Computed values

| Crystal | Method | Remark | Result |
|---|---|---|---|
| cubic RuAl (111)/rhombohedral NiTiO<sub>3</sub> (0001) interface | r²SCAN+rVV10 with HSE06 band edges | this method failed a lab check: a barrier's change between two metals on one substrate | barrier height Φ<sub>Bn</sub> 1.76 eV; barrier height Φ<sub>Bp</sub> 2.40 eV |
| amorphous Al0.8Be0.2O1.4 on GaN | r²SCAN with hybrid band edges | a learned potential made the glass; this method failed a lab check: barrier for electrons | conduction band offset (barrier for electrons) 2.813 eV |
| LaIr<sub>5</sub>/diamond (001) stack | r²SCAN with HSE06 band edges | this method failed its lab check | barrier height Φ<sub>Bn</sub> 4.12 eV; barrier height Φ<sub>Bp</sub> 1.17 eV |
| Y(0001) on BaF2(111) (fluorite structure) | r²SCAN+rVV10 with HSE06 band edges | - | barrier height Φ<sub>Bn</sub> 1.54 eV |